According to harmonic transition-state theory on RPBE//rev-vdW-DF2, the reaction Ru(dmbd)(CO)3* + O* → Ru(dmbd)(CO)2* + CO2* on Ru(0001) (dmbd: 2,3-dimethylbutadiene) (remark: a ligand is bound by another atom than usual; only an estimate, as no saddle converged) has a lg(kf/s⁻¹) at 200 °C, site-normalised, unit coverages of -3.7, a lg(kf/s⁻¹) at 300 °C, site-normalised, unit coverages of -0.6 and a lg(kf/s⁻¹) at 400 °C, site-normalised, unit coverages of 1.6.